Calculated properties

formula	space group	case	method	result
C15 YIr₂	-	ε_biax = +1% in the (001) plane, all other strains zero	GGA-PBEsol	electronic DOS in a window of about ±0.2 eV centered on the Fermi energy 0.609 states/eV per atom; energy relative to the unstrained structure 4.939 meV/atom; average of the two in-plane principal stresses (tension taken as positive) 4.574 GPa
CoAgSi₂	Pmn2₁, No. 31	-	GGA-PBE	electronic DOS in a window of about ±0.2 eV centered on the Fermi energy 0.415 states/eV per atom